According to DFT-r2SCAN, the Ni atom at the [1-100]-axis symmetric tilt grain boundary on the (11-23) plane of hcp Ru (one impurity atom per 0.83 nm²) (remark: not checked against measurements; the host has moments that may be an artifact) has a segregation energy to the free surface, referenced to a substitutional solute in bulk Ru, most favourable site on either fracture surface (negative favours segregation) of -0.89 eV.